We ran r²SCAN+rVV10 on WMoS₃Te [Pm, No. 6] and found that its directionally averaged hole effective mass (harmonic mean) is 1.016 m0.
When orthorhombic LaYO₃ [Pnma, No. 62] is calculated with DFT (PBEsol) (remark: doubtful), the directionally averaged hole effective mass (harmonic mean) is 2.037 m0.
We ran DFT (r2SCAN) on ScAsS4 [I-4] and found that its directionally averaged hole effective mass (harmonic mean) is 1.774 m0.
We ran SG4 on YBi₃O₄Se₂ [Amm2, No. 38] and found that its directionally averaged hole effective mass (harmonic mean) is 0.513 m0 and its energy relative to the composition-weighted average of Bi₂O₂Se and Y₂O₂Se in their I4/mmm forms is 6.733 meV per atom.
We ran DFT (r2SCAN) on MgCd₃AsSe₂I [P1, No. 1] and found that its directionally averaged hole effective mass (harmonic mean) is 0.578 m0 and its energy relative to the composition-weighted average of Cd₄AsSe₂I and Mg₄AsSe₂I in their I4̄ forms is -4.849 meV per atom.
When Mg₅S₃TeSe [Imm2, No. 44] is calculated with TASK, the directionally averaged hole effective mass (harmonic mean) is 0.444 m0.
We ran DFT-LDA on a 2D form of HfSSe [C2/c, No. 15] (1 layer) and found that its directionally averaged hole effective mass (harmonic mean) is 0.196 m0.
We ran DFT (PBEsol) on BeSiSb2 [I-42d] and found that its directionally averaged hole effective mass (harmonic mean) is 0.172 m0, its Hill-averaged shear modulus GH is 41.05 GPa, its VRH Young's modulus is 101.0 GPa, its C11 is 102.4 GPa and its C12 is 43.04 GPa.
We ran DFT-LDA on rhombohedral BiAlO₃ and found that its directionally averaged hole effective mass (harmonic mean) is 1.657 m0.
We ran r²SCAN+D3(BJ)-ATM on BaH₂TeO₂F₄ [Pmn2₁, No. 31] (remark: doubtful) and found that its directionally averaged hole effective mass (harmonic mean) is 6.950 m0.
When AgGa₂AsSe₂ [I4̄m2, No. 119] is calculated with r²SCAN+D4, the directionally averaged hole effective mass (harmonic mean) is 0.151 m0.
When AgCuIn2Te4 [I-42m] is calculated with hybrid DFT (HSE06), the directionally averaged hole effective mass (harmonic mean) is 0.185 m0.